Compound  Space group  System  Method  Remark  Result
Ti<sub>5</sub>Se<sub>4</sub>  #87  substitutional Hf impurity at the Ti site (HfTi) (7-fold site), 1 in 15  optB88-vdW  -  near-Fermi-level density of states (DOS, window half-width ≈ 0.4 eV) 0.783 states/eV per atom
MgInCl<sub>3</sub>  #221  neutral Mg antisite on the In site (MgIn), 40-atom cell  DFT (LDA)  doubtful: the cell's symmetry or starting geometry may have kept it from a lower structure  total spin magnetic moment of the cell 1 μ_B; largest atomic spin magnetic moment 0.888 μ_B
GaS  #166  substitutional Cd impurity at the Ga site (CdGa), 1 in 14  DFT (LDA)  doubtful: it includes the strain energy of another functional's geometry  substitution energy 1.16 eV
ordered Cd<sub>0.8</sub>Hg<sub>0.2</sub>Te  #8  -  PET-OMat-S (machine-learned potential)  -  bulk modulus K 34 GPa
Nb3TaVN5  Cm  -  rSCAN  -  near-Fermi-level density of states (DOS, window half-width ≈ 0.4 eV) 0.154 states/eV per atom
PdPt<sub>3</sub>Ni<sub>4</sub>Sn<sub>8</sub>  #107  -  PET-OMat-S (machine-learned potential)  -  E<sub>form</sub> -0.23 eV/atom
LaIr2Al3  P6/mmm  neutral Al interstitial, 36-atom cell, from the pure elements  vdW-DF  doubtful: it includes the strain energy of another functional's geometry  ΔE<sub>f</sub> 3.47 eV
Mg<sub>2</sub>Sn<sub>2</sub>GeO<sub>8</sub>  #12  substitutional Ga impurity at the Sn site (GaSn), 1 in 4  DFT (r2SCAN)  -  substitution energy 1.19 eV
Ca<sub>2</sub>MgAu(110) surface  #123  7.6 Å film  DFT (r2SCAN)  -  electron work function 2.78 eV
BaCaZnAs<sub>2</sub>(110) surface  #36  8.4 Å film  TM  -  ionization energy 3.05 eV
4H-GeC  P63mc  -  DFT (r2SCAN)  -  lattice parameter a 3.225 angstrom; unit-cell edge length c 10.57 angstrom
Nb6Ru7  R-3m  (10-11) surface, 13.1 Å film  HISS  doubtful: it includes the strain energy of another functional's geometry  surface energy γ 2.45 J/m^2
Y<sub>3</sub>PtZn<sub>3</sub>Si<sub>2</sub>  #189  -  MS1  -  computed band gap 0.00 eV
Rb<sub>2</sub>Ag<sub>2</sub>GeS<sub>4</sub>  #15  -  hybrid DFT (HSE06)  -  computed maximum bandgap in the neighbourhood of the Fermi energy 3.059 eV; computed highest occupied to lowest unoccupied eigenvalue gap 3.059 eV
RbYbO<sub>2</sub>  #166  -  DFT (PBEsol)  -  near-Fermi-level density of states (DOS, window half-width ≈ 0.4 eV) 2.863 states/eV per atom
Rb2VF2Cl4  C2/m  (110) surface, 5.6 Å film  hybrid DFT (HSE06)  -  electron affinity (EA) 4.48 eV
Sc<sub>2</sub>Zr<sub>2</sub>Ag  #139  neutral Zr-site vacancy (VZr), 25-atom cell  DFT (r2SCAN)  -  mean outward NN displacement Δr around the defect 0.038 angstrom; max. displacement of host atoms 0.079 angstrom
WN  Pm-3m  neutral W vacancy, 48-atom cell, N-rich  DFT (PBEsol)  -  ΔE<sub>f</sub> 3.45 eV
LuYO<sub>4</sub>  -  (010)-oriented slab, about 7 Å thick (on the ordered crystal's own axes), with Sc for the outermost Lu  HSE12  -  computed band gap 4.54 eV
Pt<sub>13</sub>Ag<sub>3</sub>  #38  neutral Pt-site vacancy (VPt) (site 6 of 7), 32-atom cell  DFT (r2SCAN)  -  mean outward NN displacement Δr around the defect -0.047 angstrom; max. displacement of host atoms 0.149 angstrom
RbAuSeS2  C2/c  -  DFT (r2SCAN)  -  reciprocal of the direction-averaged inverse hole effective mass 1.355 m₀
MgZn2S2Te  Imm2  -  DFT (r2SCAN)  -  average electron effective mass 0.20 m₀
In<sub>2</sub>Ga<sub>5</sub>P<sub>2</sub>As<sub>5</sub>  #44  -  PBE0  -  computed maximum bandgap in the neighbourhood of the Fermi energy 1.799 eV; computed highest occupied to lowest unoccupied eigenvalue gap 1.799 eV
BaIrGa<sub>2</sub>  #194  -  DFT (PBEsol)  -  elastic stiffness constant C<sub>33</sub> 98.23 GPa; elastic stiffness constant C<sub>44</sub> 26.93 GPa; Poisson's ratio (Voigt–Reuss–Hill average) 0.331; v<sub>L</sub> (polycrystal) 3.606 km/s; isotropic aggregate V<sub>S</sub> 1.811 km/s; Debye characteristic temperature from elastic data 212.6 K